At the r2SCAN level, AlCu$_3$Pd$_4$ (I4/mmm, tetragonal) shows a 450 nm reflectance of 52 %, a 550 nm reflectance of 60 %, a 633 nm reflectance of 64 % and a 650 nm reflectance of 65 %.
At the r²SCAN+rVV10 level, lanthanum diselenide (I4/mmm, tetragonal) shows a 450 nm reflectance of 21 %, a 550 nm reflectance of 21 %, a 633 nm reflectance of 37 % and a 650 nm reflectance of 41 %.